Computed values

Formula & System & Functional & Remark & Result \\
\hline
bare TiN(100) & reaction SiH3(NSi2H6) → SiH2(NSi2H6)* + H* at a full inhibitor layer of butanethiol (bound by BuSH → C4H9S* + ½ H2; 5.6 per nm²), less one molecule per cell,, 1.78 nm² cell, gas at 10 Pa & transition-state theory on rev-vdW-DF2//r2SCAN+rVV10 & not checked against measurements; its electronic state is in doubt; the reference layer relaxed to a lower form; with estimated vibrations & kB T² d ln k/dT for the reaction from the adsorbed state at 250 °C 1.53 eV; base-10 logarithm of the unimolecular rate constant from the adsorbed state in s⁻¹ at 250 °C -6.3 \\
non-crystalline SiO₂ with 4.1 surface OH groups per square nanometer & reaction OH* + Si(OH)(OtBu)3 → C12H27O4Si* + H2O (Si(OH)(OtBu)3 = tris(tert-butoxy)(hydroxy)silane) at a full inhibitor layer of (dimethylamino)trimethylsilane (bound by SiMe3(NMe2) + H* → SiC3H9* + C2H7N; 2.8 per nm²), 1.45 nm² cell, gas at 10 Pa & transition-state theory on ωB97M-V//r2SCAN+rVV10 & not checked against measurements; one patch of a glass that a learned potential made; the slab has a lower form; with estimated vibrations & kB T² d ln k/dT for the reaction from the adsorbed state at 250 °C 2.53 eV; base-10 logarithm of the unimolecular rate constant from the adsorbed state in s⁻¹ at 250 °C -11.8; decadic logarithm of the reaction probability per incident molecule at 250 °C -24.6 \\